Calculated properties

gaseous Sb(CF3)2 (name: bis(trifluoromethyl)antimony) was studied in binary-encounter-Bethe (BEB) theory on G0W0 levels//ωB97X-D3(BJ) (remark: not checked against measurements), where its total electron impact ionisation cross-section at 10 eV equals 0.0445 Å², its total electron impact ionisation cross-section at 12 eV equals 0.340 Å², its total electron impact ionisation cross-section at 15 eV equals 1.06 Å², its total electron impact ionisation cross-section at 20 eV equals 2.96 Å², its total electron impact ionisation cross-section at 30 eV equals 7.15 Å² and its total electron impact ionisation cross-section at 50 eV equals 11.5 Å².

Within r2SCAN, B on Ga's site next to Fe on Ga's site in wurtzite GaN (P63mc) (net spin 4 μB at charge +1 and 5 μB at charge 0) (remark: may be a broken-symmetry spin state; this method missed its lab check) is found to have an E(0/+) - E_VBM of 0.06 eV and an E_CBM - E(0/+) of 2.30 eV.